| crystal | symmetry | system | theory | remark | strain perpendicular to the (001) plane [%] |
|---|---|---|---|---|---|
| ordered W0.5Mo0.5Ge0.25Si1.75 | P4mm, no. 99 | -1.2% biaxial strain in the (001) plane | DFT-r2SCAN | - | 0.453 |
| Pb2TiSnO6 | I4mm, no. 107 | +1.5% biaxial strain in the (001) plane | DFT-PBE | - | -3.175 |
| RhCd2 | P4/mmm, no. 123 | +0.8% biaxial strain in the (001) plane | DFT-PBEsol | - | -0.680 |
| scheelite-type sodium rhenate(VII) | - | +2.4% biaxial strain in the (001) plane | DFT-PBEsol | - | -1.939 |
| KNi2Se2 | I4/mmm, no. 139 | +0.8% biaxial strain in the (001) plane | DFT-PBEsol | - | -1.155 |
| ZrNbCN | P4/mmm, no. 123 | +2.4% biaxial strain in the (001) plane | DFT-PBEsol | - | -0.760 |
| RbCuAlN2 | P-4m2 | +0.5% biaxial strain in the (001) plane | DFT-PBE | doubtful | -0.297 |
| famatinite (Cu3SbS4) | - | +2% biaxial strain in the (001) plane | DFT-r2SCAN | - | -2.608 |
| rutile titanium(IV) oxide | P4_2/mnm, no. 136 | -1.5% biaxial strain in the (001) plane | DFT-PBE | - | 1.010 |
| RhAuPb4 | I422 | +2% biaxial strain in the (001) plane | DFT-PBE | - | -1.672 |
| ordered Mg0.5Cd0.25Zn0.25O | P4/mmm, no. 123 | -3% biaxial strain in the (001) plane | DFT-PBEsol | - | 2.950 |
| Ba2RuSnO6 | P4/mmm, no. 123 | -0.5% biaxial strain in the (001) plane | DFT-PBEsol | - | 0.321 |
| SrZrPd4Ga4 | P4mm, no. 99 | -1.5% biaxial strain in the (001) plane | DFT-PBE | - | 2.133 |
| Li2SrNb2O7 | I4/mmm, no. 139 | +2% biaxial strain in the (001) plane | DFT-PBE | - | -2.512 |
| Co3NiSi8 | I4/mmm, no. 139 | -1% biaxial strain in the (001) plane | DFT-PBE | - | 1.259 |
| CrOsO6 | P4/mbm, no. 127 | -1% biaxial strain in the (001) plane | DFT-r2SCAN | - | 0.096 |